Calculated properties

- a-InGaZnO (In:Ga:Zn = 2:3:1), O atom (of a hydroxyl; neighbours In at 2.14 Å (which has 5 O), In at 2.37 Å (6 O), In at 2.43 Å (5 O); H at 0.986 Å; 0.99 Å from the defect) at interstitial H (charge +1; as a hydroxyl; nearest metals In at 2.5 Å, In at 2.6 Å, In at 2.8 Å, In at 2.9 Å and Ga at 3.1 Å): r2SCAN with a full core hole (remark: such values missed their lab check; a learned potential made the glass) shift in the O K-edge absorption threshold with respect to the same atom without the defect 2.03 eV, shift in the center of gravity of the O K-edge absorption relative to the same atom without the defect 1.05 eV
- amorphous InGaZnO4 with a low mass density of 5.53 g cm⁻³, O atom (neighbours In at 2.10 Å (which has 5 O), In at 2.17 Å (5 O), In at 2.26 Å (6 O), In at 2.35 Å (6 O); 2.31 Å from the defect) at an O vacancy (charge +2; the missing O was bonded to 2 In and 2 Ga; nearest metals In at 2.3 Å, Ga at 2.5 Å, In at 2.6 Å, Ga at 3.0 Å and Ga at 3.3 Å): r2SCAN with a full core hole (remark: such values missed their lab check; a learned potential made the glass) shift in the O K-edge absorption threshold with respect to the same atom without the defect -0.34 eV, shift in the center of gravity of the O K-edge absorption relative to the same atom without the defect -0.47 eV
- amorphous ternary oxide containing gallium and zinc in a mole ratio of 2 to 1, O atom (neighbours Zn at 1.86 Å (which has 3 O), Ga at 1.90 Å (4 O), Ga at 1.90 Å (4 O); 3.92 Å from the defect) at an O vacancy (charge +2; the missing O was bonded to 2 Ga and 1 Zn; nearest metals Ga at 2.0 Å, Ga at 2.3 Å, Zn at 2.5 Å, Ga at 3.1 Å and Ga at 3.4 Å): r2SCAN with half a core hole (remark: such values missed their lab check; a learned potential made the glass; includes a lasting rearrangement of the glass) shift in the O K-edge absorption threshold with respect to the same atom without the defect 0.04 eV, shift in the center of gravity of the O K-edge absorption relative to the same atom without the defect -0.30 eV
- amorphous ternary oxide containing gallium and zinc in a mole ratio of 1 to 2, O atom (neighbours Zn at 1.85 Å (which has 3 O), Ga at 1.87 Å (4 O), Ga at 1.91 Å (4 O); 1.99 Å from the defect) at an O vacancy (charge +2; the missing O was bonded to 1 Ga and 2 Zn; nearest metals Zn at 1.8 Å, Ga at 1.9 Å, Zn at 2.2 Å, Ga at 3.1 Å and Zn at 3.4 Å): LAK with a full core hole on r2SCAN geometries (remark: such values missed their lab check; a learned potential made the glass; includes a lasting rearrangement of the glass) shift in the O K-edge absorption threshold with respect to the same atom without the defect 0.19 eV, shift in the center of gravity of the O K-edge absorption relative to the same atom without the defect 0.00 eV
- amorphous ternary oxide containing indium and zinc in a mole ratio of 1 to 2, O atom (of a hydroxyl; neighbours Zn at 2.02 Å (which has 4 O), In at 2.15 Å (6 O), In at 2.26 Å (6 O); H at 1.003 Å; 1.0 Å from the defect) at interstitial H (charge +1; as a hydroxyl; nearest metals Zn at 2.2 Å, Zn at 2.5 Å, In at 2.6 Å, In at 2.6 Å and In at 2.8 Å): LAK with a full core hole on r2SCAN geometries (remark: such values missed their lab check; a learned potential made the glass) shift in the O K-edge absorption threshold with respect to the same atom without the defect 2.23 eV, shift in the center of gravity of the O K-edge absorption relative to the same atom without the defect 1.03 eV
- amorphous ternary oxide containing indium and gallium in a mole ratio of 2 to 1, O atom (neighbours Ga at 1.97 Å (which has 4 O), In at 2.17 Å (5 O), In at 2.22 Å (6 O), In at 2.24 Å (5 O); 2.65 Å from the defect) at an O vacancy (charge 0; the missing O was bonded to 4 In; nearest metals In at 1.8 Å, In at 1.9 Å, In at 2.4 Å, In at 2.5 Å and Ga at 3.5 Å): LAK with a full core hole on r2SCAN geometries (remark: such values missed their lab check; a learned potential made the glass) shift in the O K-edge absorption threshold with respect to the same atom without the defect -0.19 eV, shift in the center of gravity of the O K-edge absorption relative to the same atom without the defect -0.19 eV
- amorphous ternary oxide containing indium and gallium in a mole ratio of 1 to 5, O atom (neighbours Ga at 1.82 Å (which has 4 O), Ga at 1.85 Å (4 O), Ga at 1.91 Å (4 O); 2.44 Å from the defect) at an O vacancy (charge +2; the missing O was bonded to 3 Ga; nearest metals Ga at 2.1 Å, Ga at 2.4 Å, Ga at 3.0 Å, Ga at 3.1 Å and Ga at 3.6 Å): r2SCAN with a full core hole (remark: such values missed their lab check; a learned potential made the glass; includes a lasting rearrangement of the glass) shift in the O K-edge absorption threshold with respect to the same atom without the defect 0.46 eV, shift in the center of gravity of the O K-edge absorption relative to the same atom without the defect -0.17 eV
- amorphous ternary oxide containing indium and zinc in a mole ratio of 5 to 1, O atom (of a hydroxyl; neighbours In at 2.17 Å (which has 6 O), In at 2.25 Å (6 O), In at 2.25 Å (5 O); H at 0.987 Å; 0.99 Å from the defect) at interstitial H (charge +1; as a hydroxyl; nearest metals In at 2.6 Å, In at 2.7 Å, In at 2.7 Å, In at 2.8 Å and In at 2.8 Å): r2SCAN with a full core hole (remark: such values missed their lab check; a learned potential made the glass) shift in the O K-edge absorption threshold with respect to the same atom without the defect 2.37 eV, shift in the center of gravity of the O K-edge absorption relative to the same atom without the defect 0.99 eV
- am-In2O3, O atom (neighbours In at 2.15 Å (which has 5 O), In at 2.16 Å (5 O), In at 2.27 Å (4 O), In at 2.33 Å (6 O); 2.94 Å from the defect) at an O vacancy (charge 0; the missing O was bonded to 3 In; nearest metals In at 1.9 Å, In at 2.0 Å, In at 2.3 Å, In at 2.5 Å and In at 3.4 Å): LAK with a full core hole on r2SCAN geometries (remark: such values missed their lab check; a learned potential made the glass; it may ionize in a larger cell; includes a lasting rearrangement of the glass) shift in the O K-edge absorption threshold with respect to the same atom without the defect 0.35 eV, shift in the center of gravity of the O K-edge absorption relative to the same atom without the defect -0.04 eV
- amorphous In-Ga oxide (In:Ga = 1:1), O atom (neighbours Ga at 1.87 Å (which has 4 O), In at 2.00 Å (4 O), In at 2.25 Å (5 O); 2.16 Å from the defect) at an O vacancy (charge +2; the missing O was bonded to 3 In and 1 Ga; nearest metals In at 2.3 Å, Ga at 2.4 Å, In at 2.6 Å, In at 2.8 Å and In at 3.8 Å): r2SCAN with a full core hole (remark: such values missed their lab check; a learned potential made the glass) shift in the O K-edge absorption threshold with respect to the same atom without the defect -0.76 eV, shift in the center of gravity of the O K-edge absorption relative to the same atom without the defect -0.29 eV
- amorphous ternary oxide containing indium and zinc in a mole ratio of 2 to 1, O atom (neighbours Zn at 1.95 Å (which has 4 O), Zn at 1.99 Å (4 O), In at 2.14 Å (5 O), In at 2.52 Å (6 O); 3.9 Å from the defect) at an O vacancy (charge +2; the missing O was bonded to 4 In; nearest metals In at 2.3 Å, In at 2.4 Å, In at 2.5 Å, In at 2.8 Å and Zn at 3.4 Å): r2SCAN with a full core hole (remark: such values missed their lab check; a learned potential made the glass) shift in the O K-edge absorption threshold with respect to the same atom without the defect 0.08 eV, shift in the center of gravity of the O K-edge absorption relative to the same atom without the defect 0.00 eV
- amorphous In-Ga-Zn oxide (In:Ga:Zn = 1:1:4), O atom (of a hydroxyl; neighbours Ga at 1.92 Å (which has 5 O), Zn at 2.00 Å (4 O), In at 2.35 Å (6 O); H at 1.008 Å; 1.01 Å from the defect) at interstitial H (charge +1; as a hydroxyl; nearest metals Zn at 2.4 Å, Ga at 2.4 Å, Zn at 2.6 Å, In at 2.7 Å and Ga at 2.8 Å): r2SCAN with a full core hole (remark: such values missed their lab check; a learned potential made the glass; includes a lasting rearrangement of the glass) shift in the O K-edge absorption threshold with respect to the same atom without the defect 1.93 eV, shift in the center of gravity of the O K-edge absorption relative to the same atom without the defect 0.88 eV